Calculated properties

amorphous InGaZnO4, O atom (bonded to 2 In and 2 Zn; 2.69 Å from the defect) at an O vacancy (charge +2; the missing O was bonded to 1 In and 2 Ga; nearest metals Ga at 1.9 Å, Ga at 2.2 Å, In at 2.3 Å, Zn at 2.8 Å and Zn at 2.9 Å) | LAK on r²SCAN geometries (remark: such values missed their lab check; a learned potential made the glass) | ¹⁷O quadrupole coupling constant (C_Q): -2.87 MHz
hexagonal Ru (ruthenium) (P6_3/mmc), self-supporting film (orientation (0001), thickness 0.43 nm), 2 monolayers | r2SCAN | density of states at the Fermi level: 1.03 states/(eV atom)
zinc-blende GaAs (F-43m), O on As's site, charge +1 | HSE06 | O–Ga distance to the 3 nearest Ga neighbors: 2.02 Å | O–Ga bond-stretching force constant (3 nearest Ga neighbours): 3.5 eV/Å² | d(O–Ga) for the 4th nearest Ga atom: 3.47 Å | O–Ga stretching force constant for the 4th nearest Ga atom: -0.6 eV/Å²
wurtzite gallium nitride, substitutional sodium impurity at the gallium site, charge +1, spin 3/2, about C3v symmetry, nucleus: Ga with 4 N at 1.94 to 2.01 Å, 4.95 Å from the atom with the most spin | DD-PBE0 on HSE06 geometries | nuclear quadrupole coupling constant (NQCC) of gallium-69: 14.5 MHz | N↑ − N↓ in the atom's Voronoi cell: 0.000 electrons
gaseous [(CuI)2]⁻, doublet, rearranged, anion of: copper monoiodide dimer | ωB97X-D3(BJ) | lowest Hirshfeld spin population among the iodine atoms: 0.02 | highest Hirshfeld spin population among the iodine atoms: 0.11
amorphous sp²-BN, one Ar atom, at the minimum-energy site of one simulation cell, centre 2.79 Å from the closest atom of the guest-free glass, closest contact Ar···N = 2.97 Å | PBE0-D3(BJ) on r²SCAN+rVV10 geometries (remark: not checked against measurements; the glass is a bond-switching model) | dissolution energy (referenced to the free gas, negative if favorable): 0.15 eV
β-Si3N4 (P63/m), B on Si's site next to C on Si's site, charge 0, spin 1/2, about C1 symmetry, nucleus: Si with 4 N at 1.72 to 1.73 Å, 1.72 Å from the atom with the most spin, the lower in isotropic coupling's size of 2 such | HSE06 (remark: the isotropic part lacks core polarization) | ²⁹Si principal hyperfine coupling constant (smallest in magnitude): 29.3 MHz | ²⁹Si hyperfine parameter A2 (principal values ordered by magnitude): 30.4 MHz | largest-magnitude principal value of the ²⁹Si hyperfine tensor: 31.9 MHz
cubic Ir (iridium) (Fm-3m), self-supporting film (orientation (100), thickness 1.16 nm), thickness: 6 atomic layers, top-side adsorbate: ordered F at 6.7 atoms/nm², temperature: 300 K, transport direction: [011] | r2SCAN (remark: not checked against measurements) | ballistic conductance normalised to width: 17.5 G₀/nm | specific ballistic conductance Gb/A: 1.17 ×10¹⁵ S/m² | per-area ballistic conductance ratio (G/A)/(G/A)_bulk: 0.586 | σ/σ_bulk (same constant τ): 0.408 | G_bal/G_bal,clean along the same crystal direction: 0.693
diamond cubic Si (Fd-3m), Sc on Si's site, charge -1 | r2SCAN (remark: its structure depends on the supercell's size) | smallest eigenvalue of the on-site force-constant matrix of Sc: 9.5 eV/Å² | on-site force constant of Sc along the intermediate principal axis: 10.2 eV/Å² | on-site force constant of Sc along the stiffest direction: 10.2 eV/Å²
low quartz (silica), substitutional copper impurity at the silicon site, N↑ − N↓ equivalent to 2 μB at q = -1 and 1 μB at q = -2 | r2SCAN (remark: such values missed their lab check) | Franck–Condon relaxation energy in charge state -1 after a vertical transition from charge state -2: 0.95 eV | electron–phonon coupling strength (Huang–Rhys factor) in charge state -1, from the geometry of charge state -2: 23 | ħΩ (charge -1, -1/-2 configuration coordinate): 30 meV | Franck–Condon relaxation energy in charge state -2 after a vertical transition from charge state -1: 0.97 eV | electron–phonon coupling strength (Huang–Rhys factor) in charge state -2, from the geometry of charge state -1: 24 | ħΩ (charge -2, -1/-2 configuration coordinate): 30 meV
dissociation of adsorbed C2H5 into adsorbed CH3CH and H on Mo(111) | rev-vdW-DF2 | C–H distance in the transition state, breaking bond: 1.74 Å | magnitude of the imaginary frequency at the transition state in the rigid-slab approximation: 655 cm⁻¹ | net charge on the adsorbate at the saddle point (Bader partitioning): -0.78 e | ZPE correction to the forward barrier: -0.13 eV
lone Cu adatom at a step of W(110) whose edge runs along a close-packed row | PBEsol (remark: the same calculation in r2SCAN+rVV10 missed its lab check on metal adatoms) | E_ads(step foot) relative to the gas-phase atom (negative = exothermic): -4.393 eV
gas-phase reaction LaCl3(PH3) → LaCl3 + PH3 | a collision-limit estimate on ωB97M(2)//PBE0-D3(BJ) (remark: not checked against measurements) | upper limit of log10 k∞ (k∞ in s⁻¹) at 200 °C: 9.7 | upper limit of log10 k∞ (k∞ in s⁻¹) at 300 °C: 11.0 | upper limit of log10 k∞ (k∞ in s⁻¹) at 400 °C: 11.9
bare Cu(111), reaction benzotriazole → C6H4N3* + H* (by N-H scission), 0.88 nm² cell | RPBE//r²SCAN+rVV10 (remark: not checked against measurements) | ΔEr for forming the adsorbed products from the non-interacting reactants: 0.20 eV
bare RuAl (110) substrate, Ga atom (in CH3Ga; bonded to C, and to 2 Ru of the surface) of reacted GaMe3 (split into CH3Ga (on Ru), CH3 (on Ru) and CH3 (on Al and Ru)), adsorption density 1.00 nm⁻² | PBEsol ΔSCF on r²SCAN+rVV10 geometries (remark: not checked against measurements; other products may be lower) | core-level Ga 2p3/2 binding-energy shift (relative to Ga bonded to 3 C in gaseous GaMe3, after adding the adsorbate-free surface's work function): -2.13 eV
Al (Fm-3m), open step along [11-2] on the (111) surface, unreconstructed, one layer high, from the vicinal (354) surface with terraces 11.4 Å wide, for the Al atom with 11 neighbours within 3.41 Å | PBEsol | outward displacement from the bulk position normal to the vicinal surface: 0.06 Å | average bond length change relative to bulk: 0.5 %
cubic TiN (titanium nitride) (Fm-3m), fluorine at an interstitial site, F at its preferred site, with 4 Ti and 4 N in its coordination shell | r2SCAN | F LVM energy (lowest of 3 modes, fixed host): 70 meV | F LVM energy (middle of 3 modes, fixed host): 70 meV | highest vibrational mode energy ħω of F (host atoms fixed): 70 meV
cubic Ge (germanium) (Fd-3m), relaxed shear on the (111) plane in the [11-2] direction at a fixed hydrostatic pressure of −2 GPa, stress and strain measured from equilibrium at that pressure | r2SCAN | shear-induced dilatation at 1.4% shear strain: 0.0 % | shear-induced dilatation at 3.5% shear strain: 0.0 % | shear-induced dilatation at 7% shear strain: 0.0 % | shear-induced dilatation at 10.5% shear strain: 0.0 % | shear-induced dilatation at 14% shear strain: 0.0 % | shear-induced dilatation at 17.5% shear strain: -0.2 %
gas-phase protolysis Mo(CH2CHCH2)Cp(CO)2 + CH3OH → Mo(CH3O)Cp(CO)2 + CH3CHCH2 | transition-state theory with Eckart tunneling on ωB97M-V//ωB97X-D3(BJ) (remark: this method missed its lab check on rates; part of the path wasn't followed, so the barrier may be higher) | log10 of the per-collision reaction probability at 100 °C in the high-pressure limit: -18.1 | log10 of the per-collision reaction probability at 200 °C in the high-pressure limit: -15.5 | log10 of the per-collision reaction probability at 300 °C in the high-pressure limit: -13.7 | log10 of the per-collision reaction probability at 400 °C in the high-pressure limit: -12.4
monoclinic hafnium oxide (P2_1/c), fluorine-vacancy pair (F_O–V_O), 3-fold Hf-coordinated O site (mean distance 2.08 Å) and 3-fold Hf-coordinated O site (mean distance 2.08 Å), total magnetic moment 0 μB for q = +3 and 1 μB for q = +2 | HISS (remark: the pair isn't bound at some charges; this method missed its lab check) | (+3/+2) triple donor level above the valence band: 4.09 eV | (+3/+2) triple donor level below the conduction band: 2.48 eV
the reaction Rh(acac)* → Rh(CH3C(O)CHC(CH2)O)* + H* on Rh(111), acac: acetylacetonate | RPBE//rev-vdW-DF2 | Ea from the adsorbed reactant: 0.61 eV
zinc blende indium phosphide, substitutional gallium impurity at the phosphorus site, N↑ − N↓ equivalent to 1 μB at q = -1 and 0 μB at q = -2 | HSE06 (remark: from an extrapolated curve; such barriers missed their lab check, and real ones can be far lower) | Eb,p (classical, CC diagram, q = -2 before capture): 1.04 eV
electron-induced breakup of a free Cu(CO) molecule into atomic copper, the CO⁺ cation and 2 outgoing electrons | r²SCAN-D4//ωB97X-D3(BJ) (remark: not checked against measurements) | thermodynamic energy threshold E_thr at 0 K: 14.78 eV
the gas-phase reaction Al(iPr-amd)I2 → AlHI2 + CH3CH(CH3)NC(CH3)NC(CH3)CH3, iPr-amd: N,N'-diisopropylacetamidinate | transition-state theory on CCSD(T)//PBE0-D3(BJ) with Lindemann falloff (remark: the same calculation in ωB97M-V missed its lab check on main-group rates; the saddle lies below the separated products; a bond opens before this saddle, over an unknown barrier) | log10 of the upper-bound rate coefficient in s⁻¹ (300 °C, 100 Pa N2 buffer gas): -7.9